Computed values

formula, space group, functional, result
Ti2NiAl8, P4/mmm, GGA-PBEsol, elastic constant C33 187.2 GPa; elastic constant C44 70.64 GPa; Poisson's ratio (Hill average) 0.252; longitudinal speed of sound in a polycrystal 7.495 km/s; transverse speed of sound in a polycrystal 4.315 km/s; elastic Debye temperature 575.5 K
PbGe3, I-42d, HSE, elastic constant C33 89.90 GPa; elastic constant C44 47.43 GPa; Poisson's ratio (Hill average) 0.219; longitudinal speed of sound in a polycrystal 4.006 km/s; transverse speed of sound in a polycrystal 2.404 km/s; elastic Debye temperature 264.1 K
IrNiSn4, P4/mmm, GGA-PBEsol, "elastic constant C33 178.3 GPa; elastic constant C44 43.05 GPa; Drude plasma energy (mean over directions) 4.994 eV; Drude plasma energy (in the basal plane) 5.193 eV; Drude plasma energy (along c) 4.568 eV; resistivity times mean free path, ρλ (mean over directions) 16.61 10⁻¹⁶ Ω m²"
PdAl6Ge2, P-62m, GGA-PBEsol, elastic constant C33 125.7 GPa; elastic constant C44 42.30 GPa; Poisson's ratio (Hill average) 0.322; longitudinal speed of sound in a polycrystal 5.474 km/s; transverse speed of sound in a polycrystal 2.805 km/s; elastic Debye temperature 365.9 K
YRuRhAs2, I-4m2, HSE, elastic constant C33 247.0 GPa; elastic constant C44 61.82 GPa; Poisson's ratio (Hill average) 0.292; longitudinal speed of sound in a polycrystal 5.515 km/s; transverse speed of sound in a polycrystal 2.989 km/s; elastic Debye temperature 385.9 K
Hf2TiTaN, P4/mmm, r²SCAN, "elastic constant C33 268.7 GPa; elastic constant C44 121.1 GPa; Drude plasma energy (mean over directions) 4.384 eV; Drude plasma energy (in the basal plane) 4.426 eV; Drude plasma energy (along c) 4.300 eV; resistivity times mean free path, ρλ (mean over directions) 12.25 10⁻¹⁶ Ω m²"
HfTi2Ru3, P4/mmm, HSE, elastic constant C33 476.0 GPa; elastic constant C44 99.46 GPa; Poisson's ratio (Hill average) 0.268; longitudinal speed of sound in a polycrystal 6.162 km/s; transverse speed of sound in a polycrystal 3.472 km/s; elastic Debye temperature 464.9 K
Ag2LaPtGa, I4mm, GGA-PBEsol, "elastic constant C33 154.8 GPa; elastic constant C44 42.39 GPa; Drude plasma energy (mean over directions) 3.991 eV; Drude plasma energy (in the basal plane) 4.028 eV; Drude plasma energy (along c) 3.916 eV; resistivity times mean free path, ρλ (mean over directions) 18.73 10⁻¹⁶ Ω m²"
LaPtGe3, I4mm, HSE12s, elastic constant C33 173.6 GPa; elastic constant C44 50.93 GPa; Poisson's ratio (Hill average) 0.316; longitudinal speed of sound in a polycrystal 4.306 km/s; transverse speed of sound in a polycrystal 2.234 km/s; elastic Debye temperature 273.7 K
Pd5SnAs, P4/mmm, GGA-PBEsol, elastic constant C33 225.7 GPa; elastic constant C44 55.76 GPa; Poisson's ratio (Hill average) 0.376; longitudinal speed of sound in a polycrystal 4.667 km/s; transverse speed of sound in a polycrystal 2.082 km/s; elastic Debye temperature 278.1 K
ScPt8, I4/mmm, GGA-PBEsol, elastic constant C33 348.5 GPa; elastic constant C44 123.6 GPa; Poisson's ratio (Hill average) 0.332; longitudinal speed of sound in a polycrystal 4.472 km/s; transverse speed of sound in a polycrystal 2.243 km/s; elastic Debye temperature 302.4 K
MgAu2ZnGa, P3m1, GGA-PBEsol, elastic constant C33 217.6 GPa; elastic constant C44 9.77 GPa; Poisson's ratio (Hill average) 0.387; longitudinal speed of sound in a polycrystal 3.489 km/s; transverse speed of sound in a polycrystal 1.500 km/s; elastic Debye temperature 192.5 K
Pd2AuIn, P4/mmm, optPBE-vdW, elastic constant C33 176.6 GPa; elastic constant C44 65.04 GPa; Poisson's ratio (Hill average) 0.334; longitudinal speed of sound in a polycrystal 3.957 km/s; transverse speed of sound in a polycrystal 1.976 km/s; elastic Debye temperature 255.0 K
Al2Sc2Zr, I4/mmm, GGA-PBEsol, "elastic constant C33 113.5 GPa; elastic constant C44 65.00 GPa; Drude plasma energy (mean over directions) 4.720 eV; Drude plasma energy (in the basal plane) 5.352 eV; Drude plasma energy (along c) 3.090 eV; resistivity times mean free path, ρλ (mean over directions) 10.05 10⁻¹⁶ Ω m²"
Ta3NbN4, P-6m2, GGA-PBEsol, elastic constant C33 848.2 GPa; elastic constant C44 250.3 GPa; Poisson's ratio (Hill average) 0.215; longitudinal speed of sound in a polycrystal 7.160 km/s; transverse speed of sound in a polycrystal 4.312 km/s; elastic Debye temperature 645.5 K
BaMgF2, R-3m, DFT-LDA, elastic constant C33 70.38 GPa; elastic constant C44 20.94 GPa; Poisson's ratio (Hill average) 0.348; longitudinal speed of sound in a polycrystal 4.521 km/s; transverse speed of sound in a polycrystal 2.181 km/s; elastic Debye temperature 259.1 K